Calculated properties

Calculations on cubic PbTiO3 (Pm-3m) (started as Pmmm) with SCAN yield a total-energy difference E − E_P4mm of 28.65 meV per atom.